DFT results

[r2SCAN on HSE06 geometries] elemental silicon, vanadium at a substitutional site, charge -1, spin 1, about Td symmetry, nucleus: Si with 4 Si at 2.35 to 2.36 Å, 5.95 Å from the atom with the most spin, mean of 12 alike: ∫(ρ↑ − ρ↓) dV over the atom's Voronoi cell = -0.002 electrons
[r2SCAN on HSE06 geometries] HfSiO4 in I41/amd, vacancy of O next to a vacancy of O, charge +1, spin 1/2, about C2v symmetry, nucleus: Hf with 6 O at 2.09 to 2.21 Å, 2.93 Å from the atom with the most spin: ∫(ρ↑ − ρ↓) dV over the atom's Voronoi cell = 0.091 electrons
[HSE06] beta-trisilicon tetranitride in P6₃/m, hexagonal, Al_Si–Hᵢ complex, charge -1, spin 1/2, about Cs symmetry, nucleus: Si with 4 N at 1.70 to 1.75 Å, 3.0 Å from the atom with the most spin, mean of 2 alike (remark: this charge is never the stable one): ∫(ρ↑ − ρ↓) dV over the atom's Voronoi cell = 0.000 electrons
[DD-PBE0 on HSE06 geometries] 4H-carborundum in P6₃mc, hexagonal, Coᵢ defect, 4H polytype, charge +1, spin 1, about C3v symmetry, nucleus: Co with 6 C at 2.12 to 2.29 Å and 6 Si at 2.12 to 2.53 Å, part of the defect and with the most spin: ∫(ρ↑ − ρ↓) dV over the atom's Voronoi cell = 1.617 electrons
[HSE06] alpha-quartz silicon dioxide in P3₂21, trigonal, Cᵢ defect, charge +1, spin 1/2, about C1 symmetry, nucleus: Si with 3 O at 1.58 Å and 1 C at 1.97 Å, 2.69 Å from the atom with the most spin (remark: a lower, rearranged state exists): ∫(ρ↑ − ρ↓) dV over the atom's Voronoi cell = 0.096 electrons, local s-channel spin population (PAW-sphere projection) = 0.019 electrons, p contribution to the site's PAW-sphere spin magnetisation = 0.043 electrons, Nd↑ − Nd↓ in the atom's PAW sphere = 0.018 electrons
[HSE06] m-hafnium dioxide, V_O–V_O complex, charge +1, spin 1/2, on the O site with 4 Hf at a mean 2.20 Å and the O site with 3 Hf at a mean 2.08 Å, about C1 symmetry, nucleus: Hf with 7 O at 2.04 to 2.25 Å, 3.39 Å from the atom with the most spin: ∫(ρ↑ − ρ↓) dV over the atom's Voronoi cell = 0.005 electrons, Nd↑ − Nd↓ in the atom's PAW sphere = 0.004 electrons
[r2SCAN on HSE06 geometries] Si2N2O in Cmc21, Fe on Si's site, charge -1, spin 5/2, about C1 symmetry, nucleus: Si with 1 O at 1.63 Å and 3 N at 1.67 to 1.74 Å, 2.99 Å from the atom with the most spin: ∫(ρ↑ − ρ↓) dV over the atom's Voronoi cell = 0.017 electrons
[PBEsol on HSE06 geometries] monoclinic ZrO2 in P21/c, F on O's site next to a vacancy of O, charge 0, spin 1/2, on the O site with 4 Zr at a mean 2.21 Å and the O site with 3 Zr at a mean 2.09 Å, about C1 symmetry, nucleus: Zr with 6 O at 2.09 to 2.26 Å, 3.34 Å from the atom with the most spin: ∫(ρ↑ − ρ↓) dV over the atom's Voronoi cell = 0.139 electrons